C2Lu2Re [Pnma] | DFT-r2SCAN | magnetic moment: 0.00 μ_B/atom
Cs3NiO4 [I-42m] | DFT-r2SCAN | computed bandgap energy: 0.63 eV